First-principles data

AgMnSe<sub>2</sub> in I-42d was studied in r2SCAN+rVV10, where its formation energy per atom equals -0.44 eV atom⁻¹. Within r2SCAN, Cs<sub>3</sub>LaF<sub>6</sub> in P2<sub>1</sub>/c is found to have a formation energy per atom of -3.52 eV atom⁻¹. Within PBE, Nb<sub>4</sub>NiB<sub>5</sub> in Cmcm is found to have a formation energy per atom of -0.73 eV atom⁻¹. SrCaGd<sub>2</sub>O<sub>5</sub> in Cmcm was studied in PBE, where its formation energy per atom equals -3.16 eV atom⁻¹. NaTaF<sub>6</sub> in Fm-3m was studied in r2SCAN, where its formation energy per atom equals -3.47 eV atom⁻¹. Within r2SCAN, V<sub>4</sub>Fe<sub>3</sub>Ir<sub>4</sub>Be<sub>5</sub> in P-43m is found to have a formation energy per atom of -0.39 eV atom⁻¹. Within HSEsol, MgInPTe in Cc is found to have a formation energy per atom of -0.59 eV atom⁻¹. Within PBE, LaCo<sub>2</sub>Zn<sub>3</sub> in P6/mmm is found to have a formation energy per atom of -0.16 eV atom⁻¹. CaMg<sub>4</sub>CdP<sub>4</sub> in P-3m1 was studied in r2SCAN+rVV10, where its formation energy per atom equals -0.83 eV atom⁻¹. CrZrF<sub>6</sub> in I4/mmm was studied in r2SCAN+U, where its formation energy per atom equals -3.52 eV atom⁻¹. Within PBE, TaMnCo2As2 in P-4m2 is found to have a formation energy per atom of -0.31 eV atom⁻¹. Within r2SCAN+rVV10, Na<sub>2</sub>NiF<sub>4</sub> in I4/mmm is found to have a formation energy per atom of -2.64 eV atom⁻¹. SnCl<sub>2</sub> in I-4 was studied in r2SCAN+rVV10, where its formation energy per atom equals -1.14 eV atom⁻¹. In experiments on SnCl2 (Pnma), the formation enthalpy is -325 kJ/mol (298 K). LuAgF<sub>4</sub> in Cm was studied in HSE06, where its formation energy per atom equals -3.17 eV atom⁻¹. Within PBE, PrCu₂Ge₂ in I4/mmm is found to have a formation energy per atom of -0.54 eV atom⁻¹. Within r2SCAN, Lu<sub>2</sub>Ni<sub>2</sub>Sn in Immm is found to have a formation energy per atom of -0.58 eV atom⁻¹. Sr<sub>3</sub>Mn<sub>4</sub>Rh<sub>2</sub>As<sub>6</sub> in I4/mmm was studied in r2SCAN, where its formation energy per atom equals -0.91 eV atom⁻¹. Within r2SCAN+U, NiFeO<sub>2</sub> in I4<sub>1</sub>/amd is found to have a formation energy per atom of -1.32 eV atom⁻¹. Within r2SCAN, Na<sub>3</sub>W<sub>4</sub>O<sub>13</sub> in I4/mmm is found to have a formation energy per atom of -2.30 eV atom⁻¹. KNiAsO4 in R-3 was studied in r2SCAN, where its formation energy per atom equals -1.59 eV atom⁻¹. Within r2SCAN, Ga<sub>3</sub>O<sub>3</sub>(PO<sub>4</sub>) in R3m is found to have a formation energy per atom of -2.21 eV atom⁻¹. Within PBE, LiBePS<sub>4</sub> in I-4 is found to have a formation energy per atom of -0.73 eV atom⁻¹. Within r2SCAN, LuAuIn in F-43m is found to have a formation energy per atom of -0.72 eV atom⁻¹. Cs<sub>2</sub>HgPb in I-42m was studied in r2SCAN+rVV10, where its formation energy per atom equals -0.21 eV atom⁻¹.